First-principles data

crystal	space group	case	functional	remark	result
SnAg2BeTe4	Ama2	-	HSE	-	theoretical energy gap 0.5 eV
Sn2TiZrSe2	P4mm	under an applied pressure of 1 GPa	r²SCAN	-	density of states within about 0.2 eV of the Fermi energy 0.369 states/eV per atom
Bi2Sr2O7	C2/m	lattice parameters set to Ba2Bi2O7 values	WC	-	theoretical Eg^dir 0.910 eV
Al3Rh6Y2B	P-6m2	-	r²SCAN	-	cell volume per atom 16 Å^3/atom
Hf2CoIn	P4/mmm	spins ferromagnetic	GGA-PBEsol	-	net magnetization 0.2 Bohr magnetons per atom
Mg2Ga2O5	P63/mmc	on the lattice of Mg2In2O5	GGA-PBEsol	-	median energy of optical excitations 6.509 eV
AuAgMo16	C2/m	[100] axis strained uniaxially by -1.6%	PET-MAD-S 1.6 (machine-learned potential)	-	cell volume per atom 16 Å^3/atom
Zr2Pb3SrS4Te4	Amm2	-	N12	-	theoretical energy gap 0.3 eV
VMo3Se8	P-6m2	-	r2SCAN+D3(BJ)	-	a-axis length 3.312 Å; cell parameter along the c axis 25.86 Å; density ρ 6.558 g cm⁻³; mean nearest-neighbor separation 2.517 Å
Al3Ga2AsSb4	Cm	[010] axis strained uniaxially by -1%	HSE	-	largest Sb–ligand distance in the first coordination shell 2.676 Å; avg. transverse strain εT 0.235 %
Al5PtCo4	P4/mmm	biaxially strained by +1.6% in the (001) plane	HSE	-	density of states within about 0.2 eV of the Fermi energy 0.133 states/eV per atom
BaAsO3	Fm-3m	-	SCAN+rVV10	doubtful	directionally averaged hole effective mass (harmonic mean) 0.622 m₀
TiZrHf2Se8	P2	biaxially strained by +0.8% in the (100) plane	r2SCAN+D3(BJ)	-	largest Ti–ligand distance in the first coordination shell 2.593 Å; (100) out-of-plane strain -0.358 %
Ni2La3C6	I4/mmm	-	HSEsol	-	theoretical energy gap 0.0 eV
AuIn3Sr4N4	I4mm	biaxially strained by +1.5% in the (001) plane	MACE-MPA-0 (machine-learned potential)	-	cell volume per atom 21 Å^3/atom
VAg3O4	P-43m	-	AM05	-	formation energy per atom -1.1 eV/atom
C16H4I4N4	P-1	-	HSE06+D3	-	density ρ 2.838 g cm⁻³; mean nearest-neighbor separation 1.368 Å; a-axis length 5.904 Å; lattice parameter b 6.575 Å; cell parameter along the c axis 11.84 Å; avg. 1NN shell distance (I site) 2.077 Å
C4H8N2S4	C2/m	-	rVV10	doubtful	average electron effective mass 1.40 m₀
GaInP2	P3m1	biaxially strained by -1.5% in the (0001) plane	vdW-DF-cx	-	directionally averaged hole effective mass (harmonic mean) 0.202 m₀
PdTa4	I4/m	under an applied pressure of 2.5 GPa	BEEF-vdW	-	theoretical energy gap 0.0 eV
InFeY	C2/m	-	PET-OMat-S (machine-learned potential)	-	formation energy per atom -0.2 eV/atom
Be2Zn2STe3	Pmm2	-	GGA-PBEsol	-	average electron effective mass 0.32 m₀
Au9Fe7	I4/mmm	-	SevenNet-0 (machine-learned potential)	not the ground state; without LO-TO splitting	highest Γ-point phonon frequency 208 1/cm
Cu2GeSeS2	Cc	-	DFT-LDA	-	formation energy per atom -0.3 eV/atom
delafossite AlAgO2	R-3m	-	HLE16	-	average electron effective mass 0.48 m₀
Co2RuGeSi2	Amm2	[001] axis strained uniaxially by +2%	HSE	-	theoretical energy gap 0.0 eV
Pd3PtMg2	Cmmm	-	GGA-PBEsol	-	formation energy per atom -0.6 eV/atom
Nb5Ta4	I4/mmm	-	HSE	-	theoretical energy gap 0.0 eV
TaCrIr6	P4/mmm	-	r²SCAN	-	formation energy per atom -0.5 eV/atom
AlB2-type CrB2	-	-	HSE	-	net magnetization 0.8 Bohr magnetons per atom
MoW	Cmm2	biaxially strained by +3% in the (001) plane	r²SCAN	-	cell volume per atom 16 Å^3/atom
C12H16Cl2AuN4O2	P-1	(001) in-plane biaxial strain of +1.6%, no out-of-plane cell relaxation	r2SCAN+D3(BJ)	-	mean nearest-neighbor separation 1.243 Å; smallest first-neighbour distance of chlorine 2.521 Å; largest Cl–ligand distance in the first coordination shell 2.710 Å